Th interfacial diffusion along the coincidence boundary between Ir(111) and 3C-SiC(111) terminated by Si (matched at 4:3 surface cells, rotated by 30°, SiC strained by 1.9% and 1.9%) was studied in RPBE (remark: the same calculation in r2SCAN missed its lab check; an idealized interface), where its segregation energy, E_seg, with respect to the most stable bulk site in Ir (negative for attraction) equals -1.65 eV.
Within r2SCAN, grain boundary diffusion of Hf along the Σ5 (210)[001] symmetric tilt grain boundary in fcc Ir (remark: this method missed its lab check) is found to have a segregation energy, E_seg, with respect to the most stable bulk site in Ir (negative for attraction) of -0.79 eV.